Computed values

Within r²SCAN, AgAu3Ba2Ga4 (space group P-4m2) is found to have an electron occupation of the 5p subshell per barium atom of 6.0, an occupied Ba 5p band centre relative to EF of -13.52 eV, an electron occupation of the 4d subshell per silver atom of 9.8, an occupied Ag 4d band centre relative to EF of -5.19 eV, an electron occupation of the 5d subshell per gold atom of 9.6 and an occupied Au 5d band centre relative to EF of -4.90 eV. Within r²SCAN, Au4Ba2BiGa3 (space group P-4m2) is found to have an electron occupation of the 5p subshell per barium atom of 6.0, an occupied Ba 5p band centre relative to EF of -13.84 eV, an electron occupation of the 5d subshell per gold atom of 9.7, an occupied Au 5d band centre relative to EF of -4.87 eV, an electron occupation of the 4s subshell per gallium atom of 1.6 and an occupied Ga 4s band centre relative to EF of -6.13 eV. Ba6GaI5 (space group C2/m) was studied in r2SCAN+rVV10, where its electron occupation of the 5p subshell per iodine atom equals 5.7 and its occupied I 5p band centre relative to EF equals -5.50 eV. Within r2SCAN+U, La2MnO6Ti (space group P2_1/c) is found to have an electron occupation of the 3d subshell per titanium atom of 1.9, a centre of gravity of the occupied Ti 3d states with respect to the top of the valence band of -4.33 eV, an electron occupation of the 2p subshell per oxygen atom of 4.9 and a centre of gravity of the occupied O 2p states with respect to the top of the valence band of -3.45 eV. In2SrZn (space group Cmcm) was studied in r²SCAN, where its electron occupation of the 3d subshell per zinc atom equals 10, its occupied Zn 3d band centre relative to EF equals -7.49 eV, its electron occupation of the 5s subshell per indium atom equals 1.3, its occupied In 5s band centre relative to EF equals -5.54 eV, its electron occupation of the 5p subshell per indium atom equals 2.7 and its occupied In 5p band centre relative to EF equals -2.29 eV. Within r2SCAN+rVV10, CdMnTe3Zn (space group Imm2) is found to have an electron occupation of the 5s subshell per tellurium atom of 1.9, a centre of gravity of the occupied Te 5s states with respect to the top of the valence band of -10.83 eV, an electron occupation of the 5p subshell per tellurium atom of 5.0 and a centre of gravity of the occupied Te 5p states with respect to the top of the valence band of -2.11 eV. Within r²SCAN, AlAs2Ni8 (space group Immm) is found to have an electron occupation of the 3d subshell per nickel atom of 8.9, an occupied Ni 3d band centre relative to EF of -2.07 eV, an electron occupation of the 3p subshell per aluminum atom of 2.5, an occupied Al 3p band centre relative to EF of -4.17 eV, an electron occupation of the 4s subshell per arsenic atom of 1.6 and an occupied As 4s band centre relative to EF of -12.91 eV. Within r²SCAN, Cu2La3Sn3 (space group Cmcm) is found to have an electron occupation of the 5d subshell per lanthanum atom of 2.2, an occupied La 5d band centre relative to EF of -1.89 eV, an electron occupation of the 4f subshell per lanthanum atom of 0.1, an occupied La 4f band centre relative to EF of -1.41 eV, an electron occupation of the 3d subshell per copper atom of 9.7 and an occupied Cu 3d band centre relative to EF of -3.02 eV. ScCoIr2B2 (space group Cmmm) was studied in r²SCAN, where its electron occupation of the 3d subshell per scandium atom equals 1.8, its occupied Sc 3d band centre relative to EF equals -2.67 eV, its electron occupation of the 3d subshell per cobalt atom equals 7.9, its occupied Co 3d band centre relative to EF equals -2.09 eV, its electron occupation of the 5d subshell per iridium atom equals 7.8 and its occupied Ir 5d band centre relative to EF equals -4.00 eV. Within r²SCAN, CaLaMg14 (space group P-6m2) is found to have an electron occupation of the 5d subshell per lanthanum atom of 3.8, an occupied La 5d band centre relative to EF of -1.23 eV, an electron occupation of the 4f subshell per lanthanum atom of 0.1 and an occupied La 4f band centre relative to EF of -0.92 eV. Within r²SCAN, CaNi2Sc2 (space group P4/mbm) is found to have an electron occupation of the 3d subshell per scandium atom of 1.9, an occupied Sc 3d band centre relative to EF of -1.76 eV, an electron occupation of the 3d subshell per nickel atom of 8.9 and an occupied Ni 3d band centre relative to EF of -1.92 eV. Au3Sn5Sb (space group P2/m) was studied in r²SCAN, where its electron occupation of the 5d subshell per gold atom equals 9.5, its occupied Au 5d band centre relative to EF equals -5.38 eV, its electron occupation of the 5s subshell per tin atom equals 1.6, its occupied Sn 5s band centre relative to EF equals -7.06 eV, its electron occupation of the 5p subshell per tin atom equals 2.5 and its occupied Sn 5p band centre relative to EF equals -2.98 eV. Within r2SCAN+U, MnTiV2O6 (space group P1) is found to have an electron occupation of the 3d subshell per manganese atom of 5.2, a centre of gravity of the occupied Mn 3d states with respect to the top of the valence band of -2.98 eV, an electron occupation of the 3d subshell per titanium atom of 1.9, a centre of gravity of the occupied Ti 3d states with respect to the top of the valence band of -5.04 eV, an electron occupation of the 3d subshell per vanadium atom of 3.1 and a centre of gravity of the occupied V 3d states with respect to the top of the valence band of -2.54 eV. Within r2SCAN+rVV10, Cr2Cs5S6 (space group P1) is found to have an electron occupation of the 5p subshell per cesium atom of 6.0, a centre of gravity of the occupied Cs 5p states with respect to the top of the valence band of -9.22 eV, an electron occupation of the 3d subshell per chromium atom of 4.8, a centre of gravity of the occupied Cr 3d states with respect to the top of the valence band of -2.86 eV, an electron occupation of the 3p subshell per sulfur atom of 5.0 and a centre of gravity of the occupied S 3p states with respect to the top of the valence band of -2.83 eV. TbCuW2O8 (space group P-1) was studied in r²SCAN, where its electron occupation of the 2p subshell per oxygen atom equals 4.8 and its centre of gravity of the occupied O 2p states with respect to the top of the valence band equals -4.58 eV. C8H5NO3 (space group P2_1/c) was studied in r2SCAN+rVV10, where its electron occupation of the 2p subshell per nitrogen atom equals 3.2 and its centre of gravity of the occupied N 2p states with respect to the top of the valence band equals -4.14 eV. Within r2SCAN+U, SrCaV2O6 (space group Pmc21) is found to have an electron occupation of the 3d subshell per vanadium atom of 3.0, a centre of gravity of the occupied V 3d states with respect to the top of the valence band of -3.76 eV, an electron occupation of the 2p subshell per oxygen atom of 5.1 and a centre of gravity of the occupied O 2p states with respect to the top of the valence band of -3.66 eV. P4Rh6Sr (space group P-6m2) was studied in r²SCAN, where its electron occupation of the 4d subshell per rhodium atom equals 8.3, its occupied Rh 4d band centre relative to EF equals -3.27 eV, its electron occupation of the 3p subshell per phosphorus atom equals 3.5 and its occupied P 3p band centre relative to EF equals -5.26 eV. Within r²SCAN, GaIn3Pd12 (space group P4/mmm) is found to have an electron occupation of the 4s subshell per gallium atom of 1.2, an occupied Ga 4s band centre relative to EF of -6.46 eV, an electron occupation of the 4p subshell per gallium atom of 1.9 and an occupied Ga 4p band centre relative to EF of -3.84 eV. Mn(PO4)F (space group P-1) was studied in r2SCAN+U, where its electron occupation of the 2p subshell per fluorine atom equals 5.5 and its centre of gravity of the occupied F 2p states with respect to the top of the valence band equals -4.52 eV. Within r2SCAN+rVV10, PuSe4SrTl2 (space group P2/m) is found to have an electron occupation of the 6s subshell per thallium atom of 1.9, a centre of gravity of the occupied Tl 6s states with respect to the top of the valence band of -4.49 eV, an electron occupation of the 6p subshell per thallium atom of 0.9, an electron occupation of the 6d subshell per plutonium atom of 2.3, an electron occupation of the 5f subshell per plutonium atom of 5.1 and a centre of gravity of the occupied Pu 5f states with respect to the top of the valence band of -1.61 eV. Within r²SCAN, Au3BaLa (space group Cmcm) is found to have an electron occupation of the 5d subshell per gold atom of 9.7 and an occupied Au 5d band centre relative to EF of -4.72 eV. MnS3TiTl (space group Cmcm) was studied in r²SCAN, where its electron occupation of the 6s subshell per thallium atom equals 1.9, its occupied Tl 6s band centre relative to EF equals -5.46 eV, its electron occupation of the 6p subshell per thallium atom equals 1.0, its electron occupation of the 3d subshell per manganese atom equals 5.4, its occupied Mn 3d band centre relative to EF equals -3.20 eV and its electron occupation of the 3d subshell per titanium atom equals 2.7. AlCuYZn (space group F-43m) was studied in r²SCAN, where its electron occupation of the 4d subshell per yttrium atom equals 2.8, its occupied Y 4d band centre relative to EF equals -2.81 eV, its electron occupation of the 3d subshell per copper atom equals 9.7, its occupied Cu 3d band centre relative to EF equals -3.47 eV, its electron occupation of the 3d subshell per zinc atom equals 9.9 and its occupied Zn 3d band centre relative to EF equals -7.99 eV. BiSc5Si2 (space group I4/mcm) was studied in r²SCAN, where its electron occupation of the 3d subshell per scandium atom equals 1.9, its occupied Sc 3d band centre relative to EF equals -1.59 eV, its electron occupation of the 3p subshell per silicon atom equals 3.3, its occupied Si 3p band centre relative to EF equals -2.62 eV, its electron occupation of the 6s subshell per bismuth atom equals 1.6 and its occupied Bi 6s band centre relative to EF equals -11.73 eV. BaHf(BO3)2 (space group R-3c) was studied in r²SCAN, where its electron occupation of the 5p subshell per barium atom equals 5.9, its centre of gravity of the occupied Ba 5p states with respect to the top of the valence band equals -10.53 eV, its electron occupation of the 5d subshell per hafnium atom equals 1.7, its centre of gravity of the occupied Hf 5d states with respect to the top of the valence band equals -3.73 eV, its electron occupation of the 2p subshell per boron atom equals 1.0 and its centre of gravity of the occupied B 2p states with respect to the top of the valence band equals -4.39 eV. Within r²SCAN, NiPd4Sb3Sr2 (space group P-4m2) is found to have an electron occupation of the 3d subshell per nickel atom of 8.8, an occupied Ni 3d band centre relative to EF of -1.62 eV, an electron occupation of the 4d subshell per palladium atom of 9.4, an occupied Pd 4d band centre relative to EF of -3.29 eV, an electron occupation of the 5s subshell per antimony atom of 1.6 and an occupied Sb 5s band centre relative to EF of -9.88 eV. AlAuNbNi (space group P4mm) was studied in r²SCAN, where its electron occupation of the 4d subshell per niobium atom equals 4.3, its occupied Nb 4d band centre relative to EF equals -2.26 eV, its electron occupation of the 3d subshell per nickel atom equals 8.9, its occupied Ni 3d band centre relative to EF equals -2.41 eV, its electron occupation of the 5d subshell per gold atom equals 9.6 and its occupied Au 5d band centre relative to EF equals -5.61 eV. Within r2SCAN+rVV10, Cl2CrO2 (space group P2_1) is found to have an electron occupation of the 3d subshell per chromium atom of 4.1, a centre of gravity of the occupied Cr 3d states with respect to the top of the valence band of -3.25 eV, an electron occupation of the 3p subshell per chlorine atom of 5.2, a centre of gravity of the occupied Cl 3p states with respect to the top of the valence band of -1.37 eV, an electron occupation of the 2p subshell per oxygen atom of 4.4 and a centre of gravity of the occupied O 2p states with respect to the top of the valence band of -2.22 eV. B2Pd3Rh (space group Pm) was studied in r²SCAN, where its electron occupation of the 4d subshell per rhodium atom equals 8.3, its occupied Rh 4d band centre relative to EF equals -2.84 eV, its electron occupation of the 4d subshell per palladium atom equals 9.1, its occupied Pd 4d band centre relative to EF equals -3.53 eV, its electron occupation of the 2p subshell per boron atom equals 2.3 and its occupied B 2p band centre relative to EF equals -4.71 eV. Within r²SCAN, Au2Y5 (space group C2/c) is found to have an electron occupation of the 4d subshell per yttrium atom of 2.1, an occupied Y 4d band centre relative to EF of -1.37 eV, an electron occupation of the 5d subshell per gold atom of 9.5 and an occupied Au 5d band centre relative to EF of -5.19 eV. GaMg4 (space group Imma) was studied in r²SCAN, where its electron occupation of the 4s subshell per gallium atom equals 1.7, its occupied Ga 4s band centre relative to EF equals -6.15 eV, its electron occupation of the 4p subshell per gallium atom equals 3.6 and its occupied Ga 4p band centre relative to EF equals -2.60 eV.